Calculated properties

K2SiS3 (space group C2/m) by HSE06 -> calculated smallest direct gap 3.88 eV
ThRhSb (space group F-43m) by PBE -> total magnetic moment per atom 0.00 μB/atom
LiAl2BrCl6 (space group Cc) by r2SCAN+rVV10 -> density 2.05 g/cm³, decomposition energy (negative if stable) 46 meV per atom, cohesive energy per atom 3.64 eV per atom
Re2NiOs (space group Cmcm) by r²SCAN -> E_form -0.08 eV per atom
MnNi3N (space group P4/mmm) by r²SCAN -> largest site-resolved magnetic moment 3.08 Bohr magnetons, saturation magnetization 1.11 T, absolute DOS spin polarization at EF 49 %, energetic preference for ferromagnetism over the lowest-lying alternative ordering 61 meV per magnetic atom
Mo3Se2I2 (space group P-1), without spin polarization by r²SCAN -> volume per atom 25.1 Å^3/atom
AgBiSe2 (space group P-3m1), start: r²SCAN by G0W0@r2SCAN -> minimum direct G0W0 band gap (r2SCAN starting point) 1.31 eV, r2SCAN-based G0W0 direct–fundamental gap difference 0.54 eV
CoTcCl6 (space group P2/m) by r2SCAN+U+rVV10 -> calculated energy band gap 1.46 eV
Ag2BeI4 (space group I-42m) by r2SCAN+rVV10 -> density 5.27 g/cm³, decomposition energy (negative if stable) 51 meV per atom, cohesive energy per atom 2.67 eV per atom
Bi2CuO2Br3 (space group P-4) by vdW-DF3-opt2 -> volume per atom 21.8 Å^3/atom
GdFeSi (space group P4/nmm) by PBE -> density 7.37 g/cm³, decomposition energy (negative if stable) -49 meV per atom, cohesive energy per atom 5.01 eV per atom, electronic density of states at the Fermi level N(EF) 0.61 per eV per atom
Ca2Mg2As2O (space group I4/mmm) by r2SCAN+rVV10 -> total magnetic moment per atom 0.00 μB/atom
MnTaO2N (space group Cc) by r²SCAN -> total magnetic moment per atom 0.00 μB/atom
K4YAc6Cl25 (space group Pm) by HSEsol -> calculated smallest direct gap 5.26 eV, density 4.09 g/cm³, decomposition energy (negative if stable) 35 meV per atom
Mg2Mn3Si5P10 (space group P1) by r²SCAN -> density 2.74 g/cm³, decomposition energy (negative if stable) 32 meV per atom, cohesive energy per atom 3.93 eV per atom
La2LuMnO6 (space group P21/c) by PBE -> density 7.33 g/cm³, decomposition energy (negative if stable) 65 meV per atom, cohesive energy per atom 6.51 eV per atom
Li6Ge2O7 (space group P-1) by r²SCAN -> density 3.79 g/cm³, decomposition energy (negative if stable) 65 meV per atom, cohesive energy per atom 4.55 eV per atom
Li2BaAg2S3 (space group P-4m2) by HSE06 -> calculated smallest direct gap 2.24 eV, density 4.74 g/cm³, decomposition energy (negative if stable) 61 meV per atom
K2Li2GeS4 (space group C222) by HSE06 -> calculated smallest direct gap 4.00 eV, density 2.20 g/cm³, decomposition energy (negative if stable) 19 meV per atom
SrSnI4 (space group C2/m) by r2SCAN+rVV10 -> E_form -1.22 eV per atom
TiTa3Nb3Mo (space group Pmm2) by r2SCAN+rVV10 -> volume per atom 17.4 Å^3/atom
AlBAs2 (space group I-42d) by r²SCAN -> calculated energy band gap 1.14 eV
Cs4AgHgO4 (space group Cmmm) by r²SCAN -> E_form -1.02 eV per atom
Mn2CrI7 (space group C2) by r2SCAN+U -> total magnetic moment per atom 1.30 μB/atom